Sc<sub>4</sub>In<sub>2</sub>O<sub>9</sub> (space group P-3c1, No. 165), Cl<sub>O</sub> defect, Wyckoff 6f, x = 0.31, y = 0, z = 0.25, most favourable chemical potentials for this defect by r²SCAN with HSE06 band edges → formation energy in the +1 charge state with the Fermi level at the valence band maximum -1.20 eV
LaI3 (space group Cmcm) by r²SCAN + spin-orbit coupling → equilibrium electron-hole pair density of the undoped crystal at 900 K 6.9e+14 cm^-3